DFT results

DD-r²SCANH with spin-orbit coupling predicts that AgInS2 (space group Pna21) has a calculated band gap E_g of 1.90 eV. As measured, it has a band gap of 1.96 eV (orthorhombic, single crystal). hybrid DFT (HSE06) predicts that WO3 (space group Pna21) has a calculated band gap E_g of 3.19 eV. Measurements on WO3 (phase not stated) find a band gap of 2.7 eV (indirect, approximate). hybrid DFT (HSE06) predicts that AgCaPO4 (space group P3m1, trigonal) has a calculated band gap E_g of 4.17 eV. hybrid DFT (HSE06) predicts that HBO (space group Pca21, orthorhombic) has a calculated band gap E_g of 8.25 eV. HSEsol gives CsAuTe (space group Pmma, orthorhombic) a calculated band gap E_g of 1.66 eV. DFT (r2SCAN) gives Cu2TiCl6 (space group P-3, trigonal) a calculated band gap E_g of 0.90 eV. hybrid DFT (HSE06) predicts that CsBe2GeAs3 (space group Ama2, orthorhombic) has a calculated band gap E_g of 0.18 eV. r²SCANh gives Li5AuO4 (space group C2/m, monoclinic) a calculated band gap E_g of 3.45 eV. r²SCAN+rVV10 predicts that CsYMnSe3 (space group Cmcm) has a calculated band gap E_g of 2.11 eV. HSEsol gives MgBe4TeSe4 (space group P21, monoclinic) a calculated band gap E_g of 3.71 eV. hybrid DFT (HSE06) gives RbSmSe2 (space group R-3m) (remark: 4f levels left out) a calculated band gap E_g of 2.64 eV. hybrid DFT (HSE06) predicts that rhombohedral perovskite BiAlO3 has a calculated band gap E_g of 3.95 eV. hybrid DFT (HSE06) gives HfMoO4(SeO3) (space group P3, trigonal) a calculated band gap E_g of 5.35 eV. hybrid DFT (HSE06) gives Zn2GaSbN4 (space group I-4, tetragonal) a calculated band gap E_g of 1.85 eV. DFT (r2SCAN) gives Lu8Te (space group P-62m, hexagonal) a calculated band gap E_g of 0.00 eV. hybrid DFT (HSE06) predicts that double perovskite Ca2AlNbO6 has a calculated band gap E_g of 5.18 eV. hybrid DFT (HSE06) gives CaIn2S4 (space group Imma) a calculated band gap E_g of 1.38 eV. Measurements on CaIn2S4 (Fd-3m) find a band gap of 1.98 eV. hybrid DFT (HSE06) gives Ca2HgSn (space group Fm-3m, cubic) a calculated band gap E_g of 0.25 eV. hybrid DFT (HSE06) predicts that Y3ScO6 (space group R3, rhombohedral) has a calculated band gap E_g of 6.21 eV. DD-r²SCANH predicts that LiSiBO4 (space group R3) has a calculated band gap E_g of 10.52 eV. GW (G₀W₀@r²SCAN) predicts that K2P2S6 (space group Immm) has a calculated band gap E_g of 3.56 eV. hybrid DFT (HSE06) predicts that RaB3O5Cl (space group P-421m, tetragonal) has a calculated band gap E_g of 5.46 eV. HSE06+D3 gives Tl2Hg3Se3S (space group Cc, monoclinic) a calculated band gap E_g of 1.78 eV. hybrid DFT (HSE06) predicts that Zn7In11Ge7P25 (space group P1, triclinic) has a calculated band gap E_g of 1.76 eV.